Calculated properties

r²SCAN run on monoclinic HfO2 [P21/c], Ba on Hf's site next to Ta on Hf's site, net spin 0 μB at charge +1 and 1 μB at charge 0 (remark: one charge is never the lowest (negative U); the host also self-traps holes; such energies were too low in their lab check) finished: Franck-Condon photoionization energy for hole release from charge +1 = 4.18 eV
HSE06 run on monoclinic ZrO2, substitutional Cl impurity at the O site, 3-fold Zr-coordinated O site, mean distance 2.09 Å, total magnetic moment 0 μB for q = +3 and 1 μB for q = +2, metastable configuration for q = +2 (remark: it has rearranged away from the named sites; the same atoms are lower as another defect; one charge is never the lowest (negative U); the host also self-traps holes; such energies were too low in their lab check) finished: Franck-Condon photoionization energy for hole release from charge +3 = 4.31 eV
HISS run on beta-Ga2O3 [C2/m], Al on Ga's site next to a vacancy of O, on the O site with 3 Ga neighbours at a mean 1.91 Å and the Ga site with 6 O neighbours at a mean 2.00 Å, net spin 0 μB at charge +2 and 1 μB at charge +1, in a metastable form at charge +2 (remark: one charge is never the lowest (negative U); the pair isn't bound at some charges; such values missed their lab check) finished: vertical photoionization energy for electron emission from charge state +1 = 3.49 eV
HSE06 run on corundum (Al2O3), substitutional Te impurity at the O site, total magnetic moment 0 μB for q = 0 and 1 μB for q = -1 (remark: one charge is never the lowest (negative U); such energies were too low in their lab check) finished: vertical photoionization energy for electron emission from charge state -1 = 2.77 eV, photon energy of vertical emission on hole capture at charge -1, if radiative = 5.35 eV